Computed values

a-HfO2 (6.7 OH/nm²), reaction C6H6O3P* + H* → C6H6 + HO3P* at a full inhibitor layer of phenylphosphonic acid (bound by PhPO3H2 + OH* → PC6H5O3* + H* + H2O; 3.3 per nm²), 1.19 nm² of surface per supercell by r2SCAN+rVV10 (remark: this method missed its lab check on layers' densities and losses; one patch of a glass that a learned potential made; other bonds change too) -> heat of reaction at the DFT energy level (ΔE), to adsorbed products 2.16 eV, energy change of reaction, with the gaseous product released from the surface 2.76 eV, reaction energy for desorption of the gaseous product 0.60 eV